DFT results

Q: What does r2SCAN give for Co$_3$Ga (Fm-3m)?
A: The μ$_{0M}$ is 1.28 T and the Fermi-level spin polarization is -61 %.

Task: estimate the r2SCAN shifted to the HSE06 gap result for Na$_3$Np$_2$TaN$_6$ (C2/m).
Answer: computed offset of the absorption onset above the band gap 0.14 eV, photon energy at which the direct absorption coefficient reaches 10 μm⁻¹ 0.75 eV, α at 589 nm (direct transitions only) 8.6 per μm and ideal solar cell efficiency for a 0.5 μm thick absorber with direct absorption only 16.7 %

Q: What does r2SCAN+U give for Cs$_2$UMo$_3$O$_{12}$ (P2/c)?
A: The m*$_h$,b is 0.89 m0 and the m$_h$* (18° from a*) is 1.0 m0.

Q: What does r2SCAN give for Zr3Pd2Zn (P4/mmm)?
A: The Zr 4d contribution to N(E$_F$) in states per eV per Zr atom is 1.30, the Pd 4d contribution to N(E$_F$) in states per eV per Pd atom is 0.37 and the Zn 3d contribution to N(E$_F$) in states per eV per Zn atom is 0.013.

Task: estimate the r2SCAN+U result for Mn$_2$O$_3$F (Amm2).
Answer: magnetization M 1.2 μB/atom

Q: What does r2SCAN give for EuPd$_3$S$_4$ (Pm-3n)?
A: The formation energy per atom is -1.0 eV atom⁻¹.

Task: estimate the r2SCAN result for Sc$_2$Ge$_5$ (Pmmn).
Answer: shear modulus G 59.7 GPa, tensile modulus 145 GPa, Poisson's ratio (μ) 0.22, volumetric mass density 5.84 g/cm^3, bulk modulus 84.7 GPa and universal anisotropy factor A$_U$ 0.31

Task: estimate the r2SCAN result for BaGaGe (P6$_3$/mmc).
Answer: shear modulus G 37.2 GPa, tensile modulus 87.9 GPa, Poisson's ratio (μ) 0.18, volumetric mass density 5.55 g/cm^3, bulk modulus 45.6 GPa and universal anisotropy factor A$_U$ 0.09